Computed values

When Cd2BeTe2I2 [C2] is calculated with DFT-HSE06, the calculated Eg is 2.5 eV.
When Rb₃Ba₁₀Cu₂Nb₁₅O₅₀ [P2/m] is calculated with DFT-r2SCAN, the shear modulus of elasticity is 46 GPa and the elastic modulus (E) is 116 GPa.
We ran DFT-r2SCAN on Rb₄PbO₄ [P1̄] and found that its compression modulus is 32 GPa.
We ran DD-r2SCANH with spin-orbit coupling on Ti₄WO₁₁ [P2₁/m] and found that its bandgap difference (lowest direct − fundamental, DD-r2SCANH) is 0.65 eV.
When Th₂Ni₃ [Cmcm] is calculated with DFT-r2SCAN, the magnetic moment per atom is 0.0 Bohr magnetons per atom.
We ran DFT-r2SCAN on LiAl₃SiB₂O₁₀ [P2₁] and found that its cell volume per atom is 8 Å³ per atom.
When KThMg₂P₂N [P4/nmm] is calculated with r2SCAN+rVV10, the cell volume per atom is 21 Å³ per atom.
We ran DFT-r2SCAN on ordered In₀.₅Al₀.₅Cl₂ [P2₁2₁2₁] and found that its mass per unit volume is 2.55 g cm⁻³, its decomposition energy ΔEd (compound minus competing phases) is -50 meV/atom and its cohesive energy of the solid is 3.43 eV atom⁻¹.